DFT results

At the r²SCAN level, H2 Na3 O6 Pu1 [Fdd2] shows an E_f of -1.95 eV atom⁻¹.
At the r2SCAN+rVV10 level, Br6 Na1 Sb1 Sn1 [P42nm] shows an E_f of -0.93 eV atom⁻¹.
According to r²SCAN, Al5 In1 Y6 [Immm] has an E_f of -0.46 eV atom⁻¹.
According to r2SCAN+U, Ag3 Cr1 O8 P2 [C2/m] has an E_f of -1.81 eV atom⁻¹.
According to r2SCAN+rVV10, Si2 Te2 Y5 [Cmce] has an E_f of -1.17 eV atom⁻¹.
According to r²SCAN, Eu1 K1 O8 S2 [P-3m1] has an E_f of -2.08 eV atom⁻¹.
According to r2SCAN+rVV10, C20H12Cd3N14S6 [P-1] has an E_f of 0.06 eV atom⁻¹.
According to r²SCAN, perovskite-type LaRh3B has an E_f of -0.73 eV atom⁻¹.